DFT results

Crystal	Space group	Theory	Remark	max. atomic spin moment m_s [μB]
intermetallic LuCr4Al8	I4/mmm	r2SCAN	doubtful	1.042